First-principles data

* HfTaSi (P4/nmm), (100) surface, 7.6 Å film: r2SCAN surface energy σ 2.63 J/m2